DFT results

1. V_Ga near the Al₂O₃/In₀.₅Ga₀.₅As(110) interface, at 1.0 Å into In₀.₅Ga₀.₅As off interface 1, the In₀.₅Ga₀.₅As (110) upper face bordering Al₂O₃, with bonds to 3 As and 1 O: HSE06 hybrid DFT (remark: one site in one model; shallow levels aren't counted; the defect moves or rebonds away from this site; includes a wider rearrangement of the stack) q(EF = E_VBM), In₀.₅Ga₀.₅As 1 e, lowest-energy charge state with the Fermi level at the In₀.₅Ga₀.₅As CBM -1 e